Calculated properties

Crystal; Symmetry; Functional; Result
Sr₂HfO₃; Immm, No. 71; r²SCAN; "shear modulus G 63 GPa; elastic modulus 156 GPa"
Au₂HfO₅; I4₁/amd, No. 141; r²SCAN; magnetic moment 0.00 Bohr magnetons per atom
FeScRuO₅; C2/m, No. 12; r²SCAN+U; average volume per atom 12.8 A^3/atom
Ba2PF; P4/nmm; r²SCAN; formation energy per atom -2.18 eV per atom
CdGaAsO; P-1, No. 2; r²SCAN+rVV10; magnetic moment 0.00 Bohr magnetons per atom
Cr₂SnGe; P2₁/m, No. 11; r²SCAN; "volumetric mass density 6.90 g/cm³; formation energy with respect to competing phases 80 meV per atom; E_coh 3.46 eV per atom; total DOS at the Fermi energy 0.35 per eV per atom"
CuBe₄N₃; R-3m, No. 166; HSE06; calculated VBM–CBM gap 2.01 eV
Ti₃CrCo₆Si₂; P3m1, No. 156; r²SCAN; calculated VBM–CBM gap 0.00 eV
Tl₃HSe₂O₈; C2/m, No. 12; HSE06; calculated VBM–CBM gap 4.98 eV
Bi₂VO₄; P2/m, No. 10; r²SCAN+U+rVV10; formation energy per atom -1.62 eV per atom
In4Sb3; R3m; r²SCAN+rVV10; average volume per atom 32.3 A^3/atom
LiBaInP₂; P2₁/c, No. 14; HSEsol; calculated VBM–CBM gap 1.62 eV
Zn₂PdIrS₅; Pm, No. 6; r²SCAN+rVV10; "volumetric mass density 5.95 g/cm³; formation energy with respect to competing phases 73 meV per atom; E_coh 4.06 eV per atom; total DOS at the Fermi energy 0.07 per eV per atom"
TiCoB₄; Pbam, No. 55; r²SCAN; "volumetric mass density 5.17 g/cm³; E_coh 6.23 eV per atom; total DOS at the Fermi energy 0.356 per eV per atom"
AgCrF₇; C2/m, No. 12; r²SCAN+U+rVV10; average volume per atom 14.7 A^3/atom
chalcopyrite LiGaTe₂; I-42d, No. 122; HSE06; average volume per atom 30.1 A^3/atom
LiCdBi(1 1 1) surface; F-43m, No. 216; r²SCAN+D4; surface energy γ 0.44 J m⁻²
CaIrSb; Pnma, No. 62; r²SCAN; "volumetric mass density 9.12 g/cm³; formation energy with respect to competing phases 27 meV per atom; E_coh 4.67 eV per atom; total DOS at the Fermi energy 0.37 per eV per atom"
Cu₅InTe₄; P1, No. 1; r²SCAN+rVV10; formation energy per atom -0.15 eV per atom
GaCrMoTe₄; P3, No. 143; r²SCAN+rVV10; formation energy per atom -0.31 eV per atom
zircon-type YAsO₄; -; r²SCAN; magnetic moment 0.00 Bohr magnetons per atom
CsBeVS₃; P6₃/mmc, No. 194; r²SCAN; "volumetric mass density 3.72 g/cm³; formation energy with respect to competing phases 229 meV per atom; E_coh 4.11 eV per atom"
W₆Ge; P4/mmm, No. 123; r²SCAN; formation energy per atom 0.04 eV per atom
TiPd₃Si₃; P-62m, No. 189; r²SCAN; average volume per atom 14.2 A^3/atom